GaN(0001)-(2×2):H with N adatoms, neutral Ca atom on Ga's site, slab model with a 1.05 nm² lateral cell | RPBE//r2SCAN+rVV10 (remark: r2SCAN+rVV10 missed its lab check; the polar slab has an unscreened field) | segregation energy from the fifth atomic layer to the top atomic layer (a site that bears an adatom) (negative if favourable): -1.88 eV | third-atomic-layer segregation energy referenced to the fifth atomic layer (negative if exothermic): -1.69 eV
clean GaN(0001) with a 2×2 Ga-adatom reconstruction, neutral Sn atom on Ga's site, slab model with a 1.05 nm² lateral cell | rev-vdW-DF2//r2SCAN+rVV10 (remark: r2SCAN+rVV10 missed its lab check; its electronic state is in doubt; the polar slab has an unscreened field) | segregation energy from the fifth atomic layer to the top atomic layer (a site that bears an adatom) (negative if favourable): -1.91 eV
clean InN(0001) with a 2×2 In-adatom reconstruction, neutral Ga atom on In's site, slab model with a 1.30 nm² lateral cell | rev-vdW-DF2//r2SCAN+rVV10 (remark: r2SCAN+rVV10 missed its lab check) | segregation energy from the fifth atomic layer to the top atomic layer (a site that bears an adatom) (negative if favourable): 0.08 eV
clean GaN(0001) with a 2×2 Ga-adatom reconstruction, neutral Be atom on Ga's site, slab model with a 1.05 nm² lateral cell | r2SCAN+rVV10 (remark: this method missed its lab check; includes a rearrangement of the surface; the polar slab has an unscreened field) | segregation energy from the fifth atomic layer to the top atomic layer (a site that bears an adatom) (negative if favourable): -0.73 eV